DFT results

compound	symmetry	system	functional	remark	result
InGaZnO4	P2/m, #10	interstitial gallium (Ga_i), Ga and Zn ordered in rows, charge +2, spin 1/2, about Cs symmetry, nucleus: Ga with 4 O at 1.86 to 1.93 Å and 1 In at 2.47 Å, part of the defect, 2.47 Å from the atom with the most spin	DD-PBE0 on HSE06 geometries	this charge is never the stable one; the isotropic part lacks core polarization	⁶⁹Ga isotropic hyperfine coupling 1021 MHz; ⁶⁹Ga anisotropic hyperfine parameter b (A∥ = a + 2b) 41.9 MHz
m-HfO2	-	interstitial hafnium (Hf_i), net spin 0 μB at charge +4 and 1 μB at charge +3	DFT-r2SCAN	from an extrapolated curve; such barriers missed their lab check, and real ones can be far lower	classical electron-capture energy barrier from the crossing of the configuration-coordinate curves, initial charge +4 0.62 eV
low-density a-SiO2	-	one HF molecule	rev-vdW-DF2 on r2SCAN+rVV10 geometries	not checked against measurements; the glass is a bond-switching model	ΔE_sol (free gas → lowest-energy site, negative if exothermic, median over 5 cells) -0.42 eV
plasma-free ALD of Ru metal on Ru(0001) with bis(cyclopentadienyl)ruthenium(II) and CH3CH2OH	-	doses: 10 Pa for 2 s then 100 Pa for 10 s, with 5 s purges	a mean-field microkinetic model on optB88-vdW//rev-vdW-DF2 (worse than guessing on published processes)	this model missed its lab check; the model has no sink for the precursor's carbon, so any that stays limits growth; no growth of Ru, with solid C favoured; that may be false, as this functional puts deposition too far uphill	net per-cycle Ru growth at 100 °C 0.00 atoms/nm²; net per-cycle Ru growth at 200 °C 0.00 atoms/nm²; net per-cycle Ru growth at 300 °C 0.00 atoms/nm²; net per-cycle Ru growth at 400 °C 0.00 atoms/nm²